DFT results

WPd2In [P4/mmm] was studied in GGA-PBEsol, where its K0 equals 189 GPa.
Within MACE-MPA-0 (machine-learned potential), hexagonal WNi3 [P6_3/mmc] is found to have a K0 of 216 GPa.
rhombohedral AgLaPtAu [R3m] was studied in PET-MAD-S 1.6 (machine-learned potential), where its K0 equals 81 GPa.
Within GGA-PBEsol, rhombohedral CaAu4P2 [R-3m] is found to have a K0 of 91 GPa.
orthorhombic ordered Sc0.5In0.5N [Pmn2_1] was studied in GGA-PBEsol, where its K0 equals 142 GPa.
Within GGA-PBEsol, cubic FeGa2 [Fm-3m] (remark: not the ground state; doubtful) is found to have a K0 of 129 GPa.
tetragonal LaRuIn5 [P4/mmm] was studied in GGA-PBEsol, where its K0 equals 78 GPa.
AuInTeSe [P1] was studied in GGA-PBEsol, where its K0 equals 25 GPa.